Calculations on a freestanding (100)-oriented monoclinic Hf₀.₅Zr₀.₅O₂ (P21/c) thin film with a thickness of 6 cation layers (Hf/Zr alternating plane by plane, after adsorption of 4 H₂O per side per 27 Å² cell) with one-shot HSE06 on r2SCAN+rVV10 orbitals and geometries (remark: not checked against measurements; some molecules are loosely bound and turn easily; sensitive to the arrangement of H; the k-mesh can miss a band edge) yield an IE (higher-E_vac face) of 8.50 eV, an ionisation energy on the lower-vacuum-level side of 8.41 eV, a higher-vacuum-level-side electron affinity of 2.89 eV, an electron affinity E_ea of the termination with the lower vacuum energy of 2.81 eV and a calculated energy band gap (counting any surface states) of 5.60 eV. With r2SCAN+rVV10, we obtain for a free-standing (101) film of 8 cation layers cut from polar orthorhombic (Pca21) ZrO2 (polar axis c, with 2 × (F⁻ added on the positive face and O replaced by F on the negative face) per 37 Å² cell) (remark: not checked against measurements; the k-mesh can miss a band edge) an ionisation energy of the positively polarised face of 7.66 eV, an IP (P⁻ surface) of 5.88 eV, an electron affinity E_vac − E_C on the side with positive bound polarization charge of 3.70 eV, an electron affinity E_vac − E_C on the side with negative bound polarization charge of 1.93 eV and a calculated energy band gap (counting any surface states) of 3.96 eV. With HSE06 on r2SCAN+rVV10 geometries, we obtain for a free-standing (101) film of 8 cation layers cut from polar orthorhombic (Pca21) HfO2 (polar axis c, with 1 × (O replaced by N on the positive face and H⁺ added on the negative face) per 36 Å² cell) (remark: this method missed its lab check; sensitive to the arrangement of H; the k-mesh can miss a band edge) a depth of the bulk valence band maximum below the vacuum level of the positive polar face of 7.56 eV and an ionisation energy I from bulk E_v at the surface with negative bound charge of 6.72 eV.